Simulation summary

(101)-oriented alpha-cristobalite SiO$_2$ with 4.9 Q3 Si-OH surface sites per nm², band of the bend of OH bonded to Si (mixed with the Si-O stretch of OH bonded to Si; the higher in wavenumber of 2 such; one mode per cell) at the reacting site after the step Hf-O-H* + SiCl4 → Hf-O-SiCl3* + HCl (earlier: HfCl4 binds at O-H and loses Cl as HCl, then H2O replaces the grafted group's Cl with OH, releasing HCl (three times)), cell covering 1.6 square nanometres / r2SCAN+rVV10 (remark: such values missed their lab check in r2SCAN+rVV10; the product may have lower forms) / vibrational frequency in the harmonic approximation 1029 cm⁻¹
HfO$_2$($\bar{1}$11) (monoclinic, hydroxylated, terminal OH 2.3/nm², bridging OH 2.3/nm²), band of the O-H stretch of hydrogen-bonded OH bonded to two Hf (one mode per cell) at the reacting site before the step O-H* + GaEt3 → O-GaEt2* + C2H6, cell covering 1.3 square nanometres / GGA-PBEsol (remark: such values missed their lab check in r2SCAN+rVV10) / vibrational frequency in the harmonic approximation 2687 cm⁻¹
β-Si3N4(0001) with 6.0 NH2 and 6.0 NH per nm², band of the wag of NH2 bonded to Hf and Si (mixed with the twist of NH2 bonded to Hf and Si; the highest in wavenumber of 3 such; one mode per cell) at the reacting site after the step N-H* + HfCl4 → N-HfCl3* + HCl, 1.5 nm² cell / rev-vdW-DF2 (remark: such values missed their lab check in r2SCAN+rVV10; the product may have lower forms) / vibrational frequency in the harmonic approximation 924 cm⁻¹
bare Ru(0001), band of the antisymmetric Ru-C stretch of CH2 bonded to three Ru (the lower in wavenumber of 2 such; one mode per cell) at the reacting site after the step Me* → CH2* + H* (earlier: Me is adsorbed alone), 1.0 nm² cell / GGA-PBEsol (remark: such values missed their lab check in r2SCAN+rVV10; the product may have lower forms) / vibrational frequency in the harmonic approximation 360 cm⁻¹
bare Ge(100), with buckled dimers (p(2×2)), band of the Mo-O stretch of O bonded to Mo (one mode per cell) at the reacting site after the step MoO2Cl* → MoO2* + Cl* (earlier: MoO2Cl2 dissociates at its bond to Cl), 1.3 nm² cell / r2SCAN+rVV10 (remark: the product may have lower forms) / vibrational frequency in the harmonic approximation 959 cm⁻¹
Si(100)-(2×1)-H phase with all dimers doubly occupied as H–Si–Si–H, band of the bend of SiH bonded to three Si (2 modes per cell) at the reacting site before the step Si-H* + B2H6 → Si-B2H5* + H2, cell covering 1.2 square nanometres / GGA-PBEsol / intensity-weighted mean harmonic frequency 583 cm⁻¹
amorphous InGaZnO$_4$ surface model (OH coverage = 6.9 nm⁻²), band of the Zn-O stretch of O bonded to Ga and Zn (mixed with the Ga-O stretch of O bonded to Ga and Zn; one mode per cell) at the reacting site after the step O-H* + O-ZnEt* → (O)2Zn* + C2H6 (earlier: ZnEt2 binds at O-H and loses Et as C2H6), cell covering 1.2 square nanometres / GGA-PBEsol (remark: such values missed their lab check in r2SCAN+rVV10; one small patch, and a learned potential made the glass; the product may have lower forms) / vibrational frequency in the harmonic approximation 636 cm⁻¹